Computed values

When a pair made of a C-for-O substitution and a Sr-for-Zr substitution in m-ZrO₂ (in its lowest form at each charge) is calculated with r²SCAN (remark: not checked against measurements), the lowest eigenvalue of the elastic dipole tensor in charge state 0 (positive for lattice expansion) is 10.0 eV, the middle principal value of the elastic dipole tensor P_ij at q = 0 (positive = expands the crystal) is 16.2 eV and the P_1 in the 0 charge state (elastic dipole principal values ordered P_1 ≥ P_2 ≥ P_3, positive for dilatation of the crystal) is 18.8 eV.

We ran rev-vdW-DF2 on SiH₃SiH₂ adsorbed on the (10-15) face of ruthenium with an existing adlayer of 1.8 acac/nm² (1.69 nm² cell, acac: acetylacetonate) (remark: this method missed its lab check on clean surfaces; an adsorbate has partly split; an adsorbed state may be short-lived) and found that its formation energy referenced to gas-phase SiH₄ and H₂ is -4.36 eV.

We ran optB88-vdW//rev-vdW-DF2 on CH2CH2I adsorbed on Ir(111) precovered with 2.9 CH2CHCH2 per nm² (1.03 nm² cell) (remark: the same calculation in rev-vdW-DF2 missed its lab check on clean surfaces; the layer rearranges into a higher form than its reference, and a lower one may exist) and found that its E_f [CH₄(g)/HI(g)/H₂(g) reference] is 1.09 eV and its weakening of adsorption relative to the clean surface (positive if weaker) is 0.69 eV.

We ran HSE06 on r²SCAN geometries on an In atom (neighbours O at 2.05, 2.07 and 2.10 Å; H at 1.75 Å; nearest metal In at 3.40 Å; 1.75 Å from the defect) at interstitial H (charge -1; as H on metal; nearest metals In at 1.7 Å, In at 2.2 Å, In at 2.6 Å, In at 2.8 Å and In at 2.9 Å) in non-crystalline In₂O₃ (remark: such values missed their lab check, which had only other elements; a learned potential made the glass; usually not the lowest form at this charge) and found that its ¹¹⁵In quadrupole coupling C_Q (eQV_zz/h) is -244 MHz and its asymmetry parameter of the nuclear quadrupole interaction is 0.40.

We ran r²SCAN+rVV10 on HBr on fluorinated α-Al₂O₃(1-102) with 8.2 nm⁻² terminal F and 8.2 nm⁻² bridging F (coverage 0.82 per nm², intact) (remark: the surface is metastable, as it has a lower form) and found that its nearest nonbonded approach of adsorbate Br to surface F is 3.04 Å and its largest Br-H bond length change upon adsorption is 0.002 Å.

We ran HSE on near-interface O interstitial in Al₂O₃/Ge(001) (1.5 Å into the Ge from interface 2, the lower (001) face of Ge against Al2O3, bonded to 2 Ge at charge 0, bonded to 1 Al + 2 Ge at charge -2) (remark: one site in one model; a metastable level; not converged with the cell's size; this method missed its lab check) and found that its E(-1/-2) − E_V, with E_V of Ge is 0.56 eV, its trap depth below the Ge conduction band, -1/-2 transition is 0.10 eV, its (-1/-2) charge transition level above the VBM of amorphous Al₂O₃ is 2.82 eV and its E_c − E(-1/-2), amorphous Al₂O₃ is 2.62 eV.

We ran HSE on an N vacancy with added H near the interface of Si3N4 on the polar faces of GaN (1.2 Å into the amorphous Si3N4 from interface 1, the Ga face, (0001), of GaN against Si3N4) (remark: one site in one model; not checked against measurements) and found that its energy gained by binding H, relative to interstitial H 1.8 Å into a-Si₃N₄, for E_F at the GaN conduction-band edge is 0.16 eV.

When the reactant complex of the gas-phase protolysis W(OH)Cl5 + H2O → W(OH)2Cl4 + HCl (singlet) is calculated with ωB97X-D3(BJ), the hydrogen–chlorine distance for the bond that the reaction forms is 2.44 Å and the Mayer bond index of the H-Cl bond that the reaction creates is 0.06.

We ran RPBE//r²SCAN+rVV10 on the removal of one surface atom as H2O(g) on initially clean amorphous InGaZnO₄ after adsorption of 3.4 HCl/nm² (1.16 nm² cell) (remark: not checked against measurements; a rebuilt layer, which a real surface needn't reach; an upper bound; one patch of a glass that a learned potential made) and found that its ΔE_removal at the most favorable site found, with any ligands drawn from the surface is 1.14 eV.

We ran r²SCAN+rVV10 on the reaction GaCl3(g) → GaCl2* + Cl* (dissociative adsorption; GaCl2 goes to the P atom and Cl to the In atom) at two bonded surface atoms (bare In and bare P) on (2×2) reconstruction of clean InP(111)A (1.80 nm² cell) (remark: not checked against measurements; other bonds change too) and found that its reaction energy relative to the separated reactants is -2.89 eV.

When an O atom (neighbours Ga at 1.88 Å (which has 4 O), Zn at 2.01 Å (4 O), In at 2.38 Å (6 O), In at 2.51 Å (6 O); 3.45 Å from the defect) at an O vacancy holding one H (charge 0; as H on metal; the missing O was bonded to 4 In; nearest metals In at 2.1 Å, In at 2.1 Å, In at 2.1 Å, In at 2.6 Å and In at 2.9 Å) in amorphous InGaZnO_x (In/Ga/Zn molar ratio 3/2/1) is calculated with HSE06 on r²SCAN geometries (remark: a learned potential made the glass; it may ionize in a larger cell; this form is never the stable one in HSE06), the l = 0 component of the spin population in the atom's PAW augmentation sphere is 0.010 electrons and the p component of the local spin magnetization in the PAW sphere is 0.087 electrons.

We ran r²SCAN on HSE06 geometries on a pair made of a Ba-for-Hf substitution and a Cu interstitial defect in monoclinic HfO₂ (charge +1, spin 1, about C1 symmetry, nucleus: O with 1 Cu at 1.93 Å and 3 Hf at 2.11 to 2.22 Å, 1.93 Å from the atom with the most spin) and found that its ¹⁷O quadrupole coupling constant is -3.45 MHz and its atomic spin population (Voronoi partitioning) is 0.105 electrons.

We ran r²SCAN on HSE06 geometries on a pair made of a Ge-for-Al substitution and a Si-for-Al substitution in wurtzite AlN (space group No. 186) (charge +1, spin 1/2, about Cs symmetry, nucleus: Ge with 4 N at 1.93 to 2.24 Å, part of the defect and with the most spin) (remark: this charge is never the stable one) and found that its nuclear quadrupole coupling constant C_Q of ⁷³Ge is 18.2 MHz and its atomic spin population (Voronoi partitioning) is 0.314 electrons.

When a W-for-Sn substitution in SnZn₂O₄ (space group No. 91) is calculated with r²SCAN (remark: the spin is unsure), the number of unpaired electrons in the +2 charge state is 0.0 and the number of unpaired electrons in the +1 charge state is 1.

When gaseous V(NMe2)4 (name: tetrakis(dimethylamido)vanadium) is calculated with G0W0@ωB97X-D3(BJ)//ωB97X-D3(BJ) (remark: not checked against measurements), the electron binding energy of occupied level 7, numbered downward from the highest with degenerate levels taken together is 11.3 eV, the electron binding energy of occupied level 8, numbered downward from the highest with degenerate levels taken together is 12.7 eV, the electron binding energy of occupied level 9, numbered downward from the highest with degenerate levels taken together is 13.5 eV, the electron binding energy of occupied level 10, numbered downward from the highest with degenerate levels taken together is 14.6 eV, the electron binding energy of occupied level 11, numbered downward from the highest with degenerate levels taken together is 14.9 eV and the electron binding energy of occupied level 12, numbered downward from the highest with degenerate levels taken together is 14.9 eV.

We ran r²SCAN with HSE06 band edges on a Fe-for-Zn substitution in ordered Mg₀.₅Zn₀.₅O (space group No. 26) (an ordered alloy) (remark: less sure for a partly filled d or f shell; the host's gap may be too narrow; this method missed its lab check) and found that its (+/0) thermodynamic transition level above the valence band edge is 3.25 eV and its (+/0) thermodynamic transition level below the conduction band edge is 0.62 eV.

When a Si dangling bond back-bonded to three Si atoms near the HfSiO₄/Si(001) interface (0.5 Å into the Si from interface 2, the lower (001) face of Si against HfSiO4, total charge 0, reaction: Si-H + H′2 → Si-H′ + HH′) is calculated with HSE (remark: one path at one site in one model; this method missed its lab check), the relative energy of the initial configuration (zero: neutral passivated defect alone + gaseous H₂) is 0.24 eV, the transition-state energy relative to the isolated neutral passivated site and gas-phase H₂ is 2.68 eV and the relative energy of the final state (zero = neutral passivated site alone + H₂ gas) is 0.20 eV.

We ran r²SCAN+rVV10 on one Kr atom in amorphous La2Si2O7 (at one cell's bottleneck, in a ring of 5 La, 1 Si and 6 O atoms, centred 1.79 Å from the nearest atom of the undisturbed glass, closest contact Kr to O 2.61 Å) (remark: not checked against measurements; a learned potential made the glass; bonds of the glass change; the energy may include a settling of the glass; a lower path may be missing) and found that its permeation barrier (highest point on the lowest-barrier path through the glass, relative to the free gas) is 3.72 eV, its diffusion activation energy E_D (maximum along the most favourable pathway through the glass, measured from the most stable site) is 3.35 eV and its ZPE correction to the permeation barrier is 0.02 eV.

We ran rev-vdW-DF2 on the band of the C-C stretch of CH3 bonded to C (mixed with the Si-O stretch of O bonded to C and Si; O-C stretch of CH2 bonded to C and O; one mode per cell) at the reacting site after the step O-H* + SiMe3(OEt) → O-SiMe2(OEt)* + CH4 on (101) surface of α-cristobalite SiO₂ with 4.9 Q³ silanols/nm² (1.6 nm² cell) (remark: such values missed their lab check in r2SCAN+rVV10; the product may have lower forms) and found that its harmonic vibrational frequency is 915 cm⁻¹.

When the band of the Zn-O stretch of O bonded to Mo and Zn (2 modes per cell) at the reacting site after the step O-H* + MoO2Cl2 → O-MoO2Cl* + HCl on hydroxylated wurtzite ZnO(0001) slab carrying 5.6 bridging OH groups per square nanometer (1.1 nm² cell) is calculated with r²SCAN+rVV10 (remark: such values missed their lab check in r2SCAN+rVV10; the slab has an unscreened polarization field; the product may have lower forms), the position of the band's lowest-lying mode in the harmonic approximation is 419 cm⁻¹, the position of the band's highest-lying mode in the harmonic approximation is 432 cm⁻¹, the harmonic vibrational wavenumber for light polarised along the surface normal is 430 cm⁻¹ and the harmonic wavenumber for an electric field parallel to the surface is 421 cm⁻¹.

We ran LDA on PBEsol geometries on chemical (antisite) disorder in ScAl₂ (space group No. 227) (long-range order parameter 0.01, where 1 is ordered and 0 random) (remark: the lattice partly rebuilt itself on relaxing; a cell changed shape, which a film might not allow) and found that its g(E_F), electronic density of states per atom at the Fermi level is 0.67 states/(eV atom) and its per-atom energy increase over the pristine crystal is 0.252 eV atom⁻¹.

When the aqueous [Sn(C₆H₅O₇)(OH)₃]²⁻/[Sn(C₆H₄O₇)(H₂O)]²⁻ couple (2 H⁺ and 2 e⁻ consumed, 2 H₂O released) (ligand, in any protonation state: citrate) is calculated with r²SCAN-D4/SMD//B3LYP-D4 with 12 explicit outer waters (remark: the method's mean absolute error on like measurements is 0.30 V), the standard reduction potential vs. SHE is 0.04 V.

When an O atom (bonded to 2 In and 2 Zn; 2.82 Å from the defect) at an O vacancy (charge 0; the missing O was bonded to 2 Ga and 1 Zn; nearest metals Ga at 1.5 Å, Zn at 1.8 Å, In at 2.5 Å, Ga at 3.0 Å and Zn at 3.2 Å) in amorphous InGaZnO_x (In/Ga/Zn molar ratio 2/3/1) is calculated with HSE06 on r²SCAN geometries (remark: such values missed their lab check; a learned potential made the glass), the C_Q (e²qQ/h) of ¹⁷O is 4.79 MHz.

When the aqueous conversion of [Ce(C6H5O3)(H2O)6]²⁺ (dodecahedral, doublet, ligand bound by 1 carbonyl O and 1 phenolic O) to [Ce(C6H5O3)(H2O)7]²⁺ (dodecahedral, doublet, ligand bound by 1 phenolic O) (balanced by liquid water; ligand, in any protonation state: maltolate) is calculated with LC-ωPBE-D3(BJ)/SMD//B3LYP-D4 with no outer waters (remark: not checked against measurements), the standard Gibbs free energy change at 25 °C is 24.6 kJ mol⁻¹.

When a periodically ordered alloy containing 1 In_Ge per 16 Ge lattice sites in Ge (space group No. 227) (neutral Ge15In cell of symmetry F-43m, in tension along [111], other stresses relaxed) is calculated with r²SCAN, the volume change at 15% tensile strain is 10.5 %, the volume change at 17.5% tensile strain is 12.3 % and the volume change at 20% tensile strain is 13.9 %.

We ran rev-vdW-DF2 on Sc(MeCp)3 adsorbed on Sc/Si-terminated ScSi(010) (axes c < a < b) (remark: this method missed its lab check on binding energies; an adsorbed state has a lower form, perhaps behind a barrier) and found that its Gibbs free energy change on adsorption (harmonic) at 200 °C and 10 Pa is -0.37 eV, its Gibbs free energy change on adsorption (harmonic) at 300 °C and 10 Pa is -0.04 eV and its Gibbs free energy change on adsorption (harmonic) at 400 °C and 10 Pa is 0.29 eV.

When an O atom (bonded to 1 In and 2 Ga at 1.80 to 2.16 Å) in amorphous InGaZnO_x (In/Ga/Zn molar ratio 1/4/1) (defect-free, quenched sample 8) is calculated with r²SCAN with semicore states (remark: such values missed their lab check; a learned potential made the glass), the C_Q (e²qQ/h) of ¹⁷O is 5.50 MHz.

We ran r²SCAN on an O vacancy in a sandwich of amorphous Al₂O₃ between TiN(001) electrodes (3.5 Å from the electrode's outer plane at interface 2, in the amorphous Al2O3, at a site bonded to 3 Al, 8.6×10¹³ per cm²) (remark: one site in one model; not checked against measurements) and found that its gettering energy of this site's O into the electrode on an inner N site, the N moving towards the interface or into it (negative if exothermic) is 6.01 eV.

We ran HSE06 on r²SCAN geometries on InSb:Y (F-43m, N_Y = 4.5×10²⁰ cm⁻³, 3.12% of In sites) (periodic array of neutral dopants, at the undoped r2SCAN+rVV10 lattice, no spin-orbit coupling) (remark: not checked against measurements) and found that its ΔE_V on doping (host-core aligned) is -0.066 eV, its fraction of spectral weight preserved at the valence band edge is 97 %, its Y-projected weight of the valence-band edge is 2.1 %, its doping-induced conduction band edge shift (aligned at the host cores) is 0.078 eV, its unfolded weight at the conduction band edge E_c is 92 % and its fraction of the conduction band edge state on yttrium is 0.2 %.

When a single In adatom at a close-packed step of Pt(100) is calculated with GGA-PBEsol (remark: the same calculation in r2SCAN+rVV10 missed its lab check on barriers), the upper-terrace diffusion barrier (hopping) is 0.624 eV, the activation energy for adatom hopping along the foot of the step is 0.419 eV, the interlayer hopping barrier E_a, upper step edge → lower terrace is 0.710 eV, the Ehrlich-Schwoebel (ES) barrier, hopping mechanism, as descent saddle minus terrace saddle is 0.170 eV, the descent saddle-point energy for the exchange mechanism, relative to the upper-edge adsorption site is 1.038 eV and the additional step-edge barrier for exchange descent, taken as descent saddle energy minus terrace saddle energy is 0.498 eV.

When gaseous ScCl2(NCO) (name: dichloro(isocyanato)scandium) is calculated with G0W0@ωB97X-D3(BJ)//ωB97X-D3(BJ) (remark: not checked against measurements), the electron binding energy of occupied level 7, numbered downward from the highest with degenerate levels taken together is 16.0 eV, the electron binding energy of occupied level 8, numbered downward from the highest with degenerate levels taken together is 16.3 eV, the electron binding energy of occupied level 9, numbered downward from the highest with degenerate levels taken together is 17.8 eV, the electron binding energy of occupied level 10, numbered downward from the highest with degenerate levels taken together is 24.4 eV, the electron binding energy of occupied level 11, numbered downward from the highest with degenerate levels taken together is 28.6 eV and the electron binding energy of occupied level 12, numbered downward from the highest with degenerate levels taken together is 34.1 eV.

We ran transition-state theory on r²SCAN+rVV10 on one Ar atom in glassy Ta₃N₅ (remark: not checked against measurements; a learned potential made the glass; uncertain by an order of magnitude or more; a real film may be far more permeable; in some cells a lower path may be missing, or what the saddle joins is unconfirmed, or the barrier is only a lower bound for its path) and found that its log10 of the permeability coefficient in mol/(m·s·Pa) at infinite dilution and 25 °C, median over 5 simulation cells is -111.3, its log10 of the permeability coefficient in mol/(m·s·Pa) at infinite dilution and 200 °C, median over 5 simulation cells is -75.5 and its log10 of the permeability coefficient in mol/(m·s·Pa) at infinite dilution and 400 °C, median over 5 simulation cells is -57.3.